Computed values

Q: What does r2SCAN-L give for Ca3Nb3Ir6Al2Zn (F222) (remark: doubtful: it includes the strain energy of another functional's geometry)?
A: The formation energy is -0.63 eV per atom.

Task: estimate the MACE-MPA-0 (machine-learned potential) result for WIrCo2 (Cmcm).
Answer: formation energy -0.19 eV per atom

Q: What does DFT (LDA) give for MnCo2(001) surface (Cmcm) (9.7 Å film) (remark: doubtful)?
A: The electron work function is 5.50 eV.

Q: What does DFT-r2SCAN give for a neutral Te-on-In antisite in a sheet of InSb2Te4 (28-atom cell, from the pure elements) (remark: doubtful)?
A: The defect formation enthalpy ΔHf is 1.34 eV.

Q: What does DFT-r2SCAN give for a Li_Mg center in MgPt3 (Cmmm) (1 in 8)?
A: The substitution energy is 0.44 eV.

Task: estimate the r2SCAN+rVV10 result for a V_Ti[0] center in TiCo2Se3 (P2_1/m) (24-atom cell).
Answer: near-Fermi-level density of states (DOS, window half-width ≈ 0.4 eV) 0.453 states/eV per atom, electron spin polarization in an energy window around EF -37.30 %, total spin moment per cell 17.83 μB and maximum site-projected spin moment 2.108 μB

Q: What does HSE12 give for Sc4Rh5In (P4/mmm)?
A: The computed VBM–CBM gap is 0.00 eV.

Q: What does DFT-r2SCAN give for the (10-10) surface of Au2In6Sn (P-3m1) (8.0 Å film)?
A: The γ_surf is 0.61 J/m².